compound & symmetry & functional & result \\
\hline
cubic Sr2NiAsO6 & Fm-3m & r²SCAN+U & calculated whole band gap of the insulating spin 3.41 eV \\
hexagonal MnCo5 & P-62m & r2SCAN & interband ε2 (3 eV) 15; interband ε2 (5 eV) 5.9 \\
triclinic MgV5O10 & P1 & r²SCAN+U & electron density of states mass 4.1 m_e; effective density of conduction states at 300 K 2e+20 per cm³; distance to the next conduction band of its spin 0.17 eV; distance to the conduction bottom of the other spin 0.80 eV; hole mass 2.3 m_e; hole density of states mass 2.8 m_e \\
Y2Cu3AgGa4 & P-4m2 & r2SCAN & resistivity times mean free path along worst axis 12.8 ×10⁻¹⁶ Ω m² \\